Calculated properties

[r²SCAN] CuAu2F8 (P21/c), (001) surface, ending in half a plane of Au2F6 over F: μ_loc (topmost Cu atoms) = 0.75 μB
[r²SCAN] TiVN2 (110) surface (P4/mmm), TiVN2 termination above TiVN2: μ_loc (topmost V atoms) = 1.27 μB
[r²SCAN] Mn4Co3 (10-11) surface (R-3), half a plane of Mn termination above Mn and Co: μ_loc (topmost Mn atoms) = 4.09 μB, μ_loc (topmost Co atoms) = 1.75 μB
[r2SCAN+U] columbite-type nickel metavanadate (100) surface (Pbcn), O termination above V: μ_loc (topmost Ni atoms) = 1.66 μB
[r²SCAN] Ba2V3O9 (P21), (001) surface, ending in O over BaO: μ_loc (topmost V atoms) = 0.00 μB
[r2SCAN+rVV10] RbGdSe2 (10-11) surface (R-3m), half a plane of Rb termination above Se: μ_loc (topmost Gd atoms) = 6.98 μB
[r²SCAN] NdMnGeH (001) surface (P4/nmm), half a plane of H termination above Nd (remark: 4f moments left out): μ_loc (topmost Mn atoms) = 3.75 μB
[r2SCAN+U] FeSn(PO4)2 (10-1) surface (P2_1/m), 2 O termination above SnO: μ_loc (topmost Fe atoms) = 3.38 μB
[r²SCAN] MoMnAs2 (010) surface (Pmn2_1), As termination above MoMn: μ_loc (topmost Mn atoms) = 3.65 μB
[r²SCAN] Gd2Zn(SO4)2(TeO3)2 (010) surface (P-1), O termination above O and OTe: μ_loc (topmost Gd atoms) = 6.85 μB
[r²SCAN] NpRh2Ge2 (103) surface (I4/mmm), Rh termination above Ge: μ_loc (topmost Np atoms) = 3.76 μB
[r²SCAN] MnAu (P4/mmm), (110) surface, ending in MnAu over MnAu: μ_loc (topmost Mn atoms) = 4.35 μB
[r²SCAN] Zr5TiZn4 (P4/mmm), (101) surface, ending in ZrZn over ZrZn and ZrTi: μ_loc (topmost Ti atoms) = 1.35 μB
[r²SCAN] Ba2MnZn2As2O2 (103) surface (I4/mmm), half a plane of MnO termination above Ba: μ_loc (topmost Mn atoms) = 4.00 μB
[r²SCAN] Mn2Au5 (001) surface (C2/m), half a plane of Au termination above Au, Mn, Au, Au and Mn: μ_loc (topmost Mn atoms) = 4.31 μB
[r²SCAN] Ca2Cu3O5 (100) surface (Cmmm), Ca2Cu3O5 termination above Ca2Cu3O5: μ_loc (topmost Cu atoms) = 0.45 μB